Calculated properties

a-InGaZnO<sub>4</sub> (low density, 5.53 g/cc), In atom (bonded to 5 O at 2.05 to 2.39 Å), quenched structure 4, no defects
functional: r²SCAN
remark: such values missed their lab check, which had only other elements; a learned potential made the glass
C_Q (e²qQ/h) of ¹¹⁵In: 226 MHz
quadrupolar asymmetry: 0.47